First-principles data

Calculations on CH$_{2}$ adsorbate on a bare m-HfO$_{2}$(-111) slab (coverage 0.76 per nm², intact) with r2SCAN+rVV10 (remark: a bond of the surface opens) yield a min. d(C–Hf), adsorbate C to surface Hf of 2.30 Å, a min. d(C–O), adsorbate C to surface O of 1.49 Å and a largest change in d(C–H) from the free to the adsorbed molecule of 0.019 Å.